According to hybrid DFT (HSE06), the C_Si–B_Si complex in α-quartz SiO2 (space group #154) has a total magnetisation (charge state 0) of 1 μB and a total magnetisation (charge state -1) of 0 μB.
At the hybrid DFT (HSE06) level, the Hf_Si–B_Si complex in beta-Si3N4 shows a total magnetisation (charge state 0) of 1 μB and a total magnetisation (charge state -1) of 0 μB.